When the lanthanum-yttrium pair (La_Zr–Y_Zr) in baddeleyite (zirconia) (charge -1, spin 1/2, about C1 symmetry, nucleus: Zr with 7 O at 2.05 to 2.25 Å, 3.07 Å from the atom with the most spin) is calculated with PBEsol on HSE06 geometries (remark: this charge is never the stable one), the quadrupole coupling eQVzz/h of ⁹¹Zr is -17.4 MHz and the net spin on the atom (in its Voronoi cell) is -0.004 electrons.